## CdPbSe2 (#186), Bi_Pb center, 1 of 8 replaced
LDA results
computed widest gap near the Fermi level: 0.641 eV
computed gap between filled and empty levels: 0.000 eV

## BaTiO3 (Amm2), Lu substituting for Ba, 25% Lu
LDA results
computed widest gap near the Fermi level: 2.203 eV
computed gap between filled and empty levels: 0.000 eV
experiment: undoped BaTiO3 (tetragonal, P4mm): band gap 3.3 eV